First-principles data

Formula	Space group	Case	Functional	Remark	Result
SiC	P63mc	Cl on C's site at the Si core of the basal 30° Shockley partial, 4H polytype, Burgers vector 1/3⟨1-100⟩, line along ⟨11-20⟩, glide plane (0001), core structure: glide set, with its core atoms paired along the line, one defect per 12.3 Å of line	dielectric-dependent r²SCAN hybrid on r²SCAN geometries	the same calculation in r2SCAN missed its lab check in Si	binding energy to the dislocation in charge state +3 (positive = attractive) 1.01 eV
NbSi2	P6222	unsupported (10-11) film with a thickness of 0.43 nm, made, 11 atomic planes thick, silicon outermost on each side, initially 0.67 Å from the silicon plane beneath	PBEsol on rescaled r²SCAN geometries	the relaxation wasn't fully converged; functionals differ widely on its moments	largest local magnetic moment on any atom 0.11 μ_B; minimum atomic magnetic moment m_min (negative when opposite to the largest moment) 0.00 μ_B; Σμ_i over all atoms in the 11-atom cell 0.17 μ_B
gaseous Te(NH2)(NEt2)	-	name: amido(diethylamido)tellurium	binary-encounter-Bethe (BEB) theory on G0W0 levels//ωB97X-D3(BJ)	this method missed its lab check	σ_max (total electron-impact ionization) 22.8 Å²
β-Ga2O3	C2/m	N on O's site next to Si on Ga's site, charge 0, at a 4-fold site of O and a 4-fold site of Ga, Cs symmetry, local vibrational mode: the 3rd highest of 4	RPBE at r²SCAN's lattice	its lab check passed, but had no case like this; may lie within the host's longitudinal optical band	mode frequency (harmonic) 821 cm⁻¹
rhombohedral LaAlO3	-	Mg atom occupying an Al lattice site next to a missing O atom, most stable geometry for each charge state	hybrid DFT (HSE06)	rough, as the host's stress is far from linear; not checked against measurements	lowest principal value of the elastic dipole tensor for q = +1, EF = E_VBM (positive = expansive) 4.4 eV; P2 (principal elastic dipole components ordered P1 ≤ P2 ≤ P3, positive = expansive), q = +1, EF = E_VBM 5.5 eV; P_max(q = +1, EF = E_VBM), largest eigenvalue of the elastic dipole tensor (positive = expansion) 8.3 eV
diamond cubic Si	Fd-3m	Au on Si's site next to interstitial Fe, charge 0, spin 3/2, about Cs symmetry, nucleus: Si with 3 Si at 2.34 to 2.39 Å, 1 Au at 2.47 Å and 1 Fe at 2.57 Å, 2.57 Å from the atom with the most spin, mean of 2 alike	hybrid DFT (HSE06)	the isotropic part lacks core polarization	weakest principal silicon-29 hyperfine coupling 3.83 MHz; median-magnitude eigenvalue of A(²⁹Si) 8.96 MHz; largest-magnitude principal component of A(²⁹Si) 15.8 MHz
hydroxyl-covered (0001) face of alpha-Al2O3 bearing 15.3 bridged OH groups per square nanometre	-	In atom (in CH3In; bonded to C, and to 3 O of the surface) of the adsorbed product of the step O-H* + O-InMe2* → (O)2InMe* + CH4 (earlier: InMe3 binds at O-H and loses Me as CH4), coverage 0.73 × 10¹⁴ cm⁻²	r²SCAN+rVV10	the product may have lower forms	internuclear distance of the indium-carbon bond 2.14 Å; length of the shortest bond from indium to surface oxygen 2.01 Å; distance from In to the farthest surface O atom bonded to it 2.15 Å; height h above the top non-H atom of the adsorbate-free slab 1.1 Å
amorphous oxide with a metal composition of In:Ga:Zn = 3:2:1	-	Ga atom (bonded to 4 O; 3.56 Å from the defect) at an O vacancy (charge +2; the missing O was bonded to 1 In and 2 Ga; nearest metals In at 2.3 Å, Ga at 2.3 Å, Ga at 2.4 Å, In at 2.9 Å and In at 3.4 Å)	DFT (r2SCAN)	not checked against measurements; a learned potential made the glass; includes a lasting rearrangement of the glass; without the cell's charged background, about 0.2 eV higher per unit of positive charge; with the core hole its sign may differ	initial-state Ga 1s core-level binding energy shift relative to the Ga average in the defect-free film 0.07 eV; initial-state ΔBE(Ga 1s) vs. the same atom without the defect 0.17 eV
indium zinc oxide (amorphous, 2 In per 1 Zn)	-	O atom (bonded to 3 In and 1 Zn; 3.96 Å from the defect) at interstitial H (charge -1; as a hydroxyl; nearest metals Zn at 2.4 Å, Zn at 2.5 Å, In at 2.7 Å, In at 2.8 Å and In at 3.0 Å)	LAK on r²SCAN geometries	such values missed their lab check; a learned potential made the glass; metals trap two of the electrons, and in HSE06 such forms are almost never as stable as charge +1; includes a lasting rearrangement of the glass; the sign means little, as η is near 1	¹⁷O C_Q -3.26 MHz
Ge(111) terminated with one H per outermost Ge atom	-	etch step (*Ge)3GeCl + H2O(g) → (*Ge)2GeCl(OH) + *GeH (H2O breaking the Ge-Ge back bond), cell area 1.25 nm²	r²SCAN+rVV10	not checked against measurements	binding energy of the reactant on the surface before reaction (negative if bound) -0.22 eV; reaction energy relative to the separated reactants 0.76 eV
Si2N2O	Cmc21	C atom occupying a N lattice site next to an O antisite on the N site, charge +1, spin 1/2, about C1 symmetry, nucleus: Si with 2 O at 1.59 to 1.78 Å, 1 N at 1.69 Å and 1 C at 1.79 Å, 1.79 Å from the atom with the most spin	DD-PBE0 on HSE06 geometries	the isotropic part lacks core polarization	²⁹Si Fermi contact term 46.7 MHz; axial component b of the ²⁹Si hyperfine tensor (A∥ = a + 2b) -1.45 MHz
Zn diffusion along the Σ13 (320)[001] symmetric tilt grain boundary in fcc Cu	-	-	DFT-PBEsol	the same calculation in r2SCAN missed its lab check	energy difference between substitutional Zn and the most stable state of Zn there 0.00 eV; energy of the Zn–vacancy complex on Cu sites above the most stable Zn configuration there 0.22 eV; energy of interstitial or interstitialcy Zn above the most favourable Zn configuration there 0.28 eV
Ru(0001) (clean)	-	band of the skeletal bend at O bonded to Al, C and Ru (mixed with the rock of CH3 bonded to C; the higher in wavenumber of 2 such; one mode per cell) at the reacting site after the step AlMe2(OiPr) → AlMe(OiPr)* + Me*, simulation cell of 1.0 nm²	r²SCAN+rVV10	such values missed their lab check in r2SCAN+rVV10; the product may have lower forms	harmonic normal-mode frequency 540 cm⁻¹
W_Zn-H complex near the a-HfO2/a-InGaZn4O7 interface	-	0.3 Å from interface 1 on the amorphous HfO2 side	hybrid DFT (HSE06)	one site in one model; its depth differs with its charge	spin-only total magnetic moment of the supercell, charge state +1 2 μ_B; largest Hirshfeld atomic magnetic moment, on W, in charge state +1 1.51 μ_B
zinc-blende ZnS(110) bearing a full H2S layer (one per top Zn) that is one-third dissociated to SH and H	-	reaction S-H* + Si2Cl6 → S-Si(SiCl3)Cl2* + HCl (first ligand exchange; SiCl3 = trichlorosilyl), surface supercell of 1.22 nm²	transition-state theory on r²SCAN+rVV10	this method missed its lab check on barriers; the reference surface relaxed to a lower form	log10(rate/s⁻¹) per free site from the gas at 1 Torr, 100 °C -4.5; log10(rate/s⁻¹) per free site from the gas at 1 Torr, 200 °C -3.7; log10(rate/s⁻¹) per free site from the gas at 1 Torr, 300 °C -3.1; log10(rate/s⁻¹) per free site from the gas at 1 Torr, 400 °C -2.7; log10 of the rate constant in s⁻¹ from the adsorbed state at 100 °C 2.2; log10 of the rate constant in s⁻¹ from the adsorbed state at 200 °C 4.2
monoclinic ZrO2	-	Cl atom occupying an O lattice site next to a missing O atom, charge 0, spin 1/2, on the O site with 3 Zr at a mean 2.09 Å and the O site with 3 Zr at a mean 2.09 Å, about C1 symmetry, nucleus: O with 4 Zr at 2.14 to 2.27 Å, 3.78 Å from the atom with the most spin	hybrid DFT (HSE06)	-	¹⁷O A-tensor eigenvalue of smallest magnitude 0.78 MHz; ¹⁷O A-tensor eigenvalue of intermediate magnitude 0.96 MHz; principal component of A(¹⁷O) with the largest absolute value -6.39 MHz; core-polarization contribution to the ¹⁷O isotropic hyperfine coupling constant 1.55 MHz